Simulation summary

YPbH (P-6m2) / r2SCAN / calculated band gap: 0.00 eV
Rb2NaInAs2 (Ibam) / r2SCAN+rVV10 / volume: 30.6 Å³/atom
Rb3La3CeS8 (R-3m) / r2SCAN+rVV10 / volume: 31.9 Å³/atom
Y2Au3Zn4Ga (P-4m2) / r2SCAN / states at Fermi level with spin-orbit coupling: 0.43 per eV per atom
C12H14N8S2 (C2/c) / r2SCAN+rVV10 / field gradient Vzz (S): -23.7 ×10²¹ V/m² / field gradient's asymmetry (S): 0.82 / quadrupole coupling size (S): 39.8 MHz / highest NQR line (S): 22.0 MHz
CrPdAu6 (P4/mmm) / r2SCAN / sizes of spin moments (with spin-orbit coupling, Cr): 3.86 μB
Am2Pd2Zn (Immm) / r2SCAN / magnetisation: 1.53 T / spin polarisation at Fermi level: 36 %
YBiSn2O7 (Imma) / r2SCAN shifted to the HSE06 gap / refractive index at 589 nm (along a): 2.15 / refractive index at 589 nm (along b): 2.18 / refractive index at 589 nm (along c): 2.17
Cu6Ga2Al (C2/m) / r2SCAN / permittivity at 633 nm (ε1): -13 / permittivity at 633 nm (ε2): 17
tumchaite (Na2ZrSi4O11·2H2O) / r2SCAN / calculated band gap: 5.69 eV
Ag9Al2Sn (P4/mmm) / r2SCAN / mean Bader charge (Ag): -0.25 e / mean Bader charge (Al): 1.00 e / mean Bader charge (Sn): 0.25 e
TiCr2Co9 (R3m) / r2SCAN / magnetisation: 0.45 T / spin polarisation at Fermi level: -69 %